| Compound | Space group | Functional | D(E) averaged from about 0.4 eV below to about 0.4 eV above EF [states/eV per atom] |
|---|---|---|---|
| Ba7GaBi2O2 (barium gallium bismuth oxide) | I4/mmm, #139 | AM05 | 0.456 |